LaPtSbO<sub>6</sub> in P312, #149 by r2SCAN shifted to the HSE06 gap => refractive index at 589 nm (across c) 2.15, refractive index at 589 nm (along c) 2.04
Na2UF8 in I4/mmm by r2SCAN shifted to the HSE06 gap => refractive index at 589 nm (across c) 1.63, refractive index at 589 nm (along c) 1.65
YBi<sub>7</sub>Ti<sub>6</sub>O<sub>24</sub> in P1, #1 by r2SCAN shifted to the HSE06 gap => refractive index at 589 nm (along b) 2.39, refractive index at 589 nm (nearly perpendicular to the ab plane) 2.41, refractive index at 589 nm (at 4° from a) 2.45
FeTe in Cmme, #67 by r2SCAN+rVV10 shifted to the HSE06 gap => refractive index at 589 nm (along a) 5.71, refractive index at 589 nm (along b) 4.21, refractive index at 589 nm (along c) 3.80
Tl<sub>3</sub>BiSc<sub>2</sub>Se<sub>6</sub> in C2/m, #12 by r2SCAN+rVV10 shifted to the HSE06 gap => refractive index at 589 nm (along b) 3.83, refractive index at 589 nm (at 42° from a) 3.91, refractive index at 589 nm (at 25° from c) 4.02
SrNi<sub>2</sub>S<sub>4</sub> in P2<sub>1</sub>/m, #11 by r2SCAN shifted to the HSE06 gap => refractive index at 589 nm (at 4° from c) 3.19, refractive index at 589 nm (along b) 3.41, refractive index at 589 nm (nearly perpendicular to the bc plane) 4.11
MgMoF<sub>5</sub> in C2/c, #15 by r2SCAN+U shifted to the HSE06 gap => refractive index at 589 nm (at 21° from c) 1.53, refractive index at 589 nm (at 46° from a) 1.54, refractive index at 589 nm (along b) 1.56
ordered CsLi<sub>2</sub>Sb<sub>0.5</sub>As<sub>0.5</sub> in Pmm2, #25 by r2SCAN+rVV10 shifted to the HSE06 gap => refractive index at 589 nm (along a) 2.75, refractive index at 589 nm (along b) 3.10, refractive index at 589 nm (along c) 3.05
SrBiO(BO<sub>3</sub>) in C2/m, #12 by r2SCAN shifted to the HSE06 gap => refractive index at 589 nm (nearly perpendicular to the bc plane) 1.99, refractive index at 589 nm (at 5° from c) 2.07, refractive index at 589 nm (along b) 2.09
K<sub>3</sub>DySc<sub>2</sub>Te<sub>6</sub> in C2/m, #12 by r2SCAN+rVV10 shifted to the HSE06 gap => refractive index at 589 nm (perpendicular to the ab plane) 2.64, refractive index at 589 nm (along b) 3.11, refractive index at 589 nm (along a) 3.11
KRhNpS3 in Cmcm by r2SCAN shifted to the HSE06 gap => refractive index at 589 nm (along a) 2.49, refractive index at 589 nm (along b) 2.42, refractive index at 589 nm (along c) 3.22
Ba<sub>2</sub>CaCr<sub>2</sub>F<sub>14</sub> in P2/c, #13 by r2SCAN+U shifted to the HSE06 gap => refractive index at 589 nm (at 29° from a) 1.56, refractive index at 589 nm (at 45° from c) 1.61, refractive index at 589 nm (along b) 1.62
C20H44Li2N4 in P-1 by r2SCAN+rVV10 shifted to the HSE06 gap => refractive index at 589 nm (at 44° from b) 1.62, refractive index at 589 nm (at 10° from a) 1.63, refractive index at 589 nm (at 40° from c) 1.65
PbNiIn2O6 in R3 by r2SCAN+U shifted to the HSE06 gap => refractive index at 589 nm (across c) 2.37, refractive index at 589 nm (along c) 2.34
MnV<sub>5</sub>(PO<sub>4</sub>)<sub>6</sub> in P1, #1 by r2SCAN+U shifted to the HSE06 gap => refractive index at 589 nm (at 17° from c) 1.78, refractive index at 589 nm (at 20° from b) 1.86, refractive index at 589 nm (at 38° from a) 1.90
ZnPt(CN)<sub>4</sub> in P4<sub>2</sub>/mcm, #132 by r2SCAN shifted to the HSE06 gap + SOC => refractive index at 589 nm (across c) 1.68, refractive index at 589 nm (along c) 1.83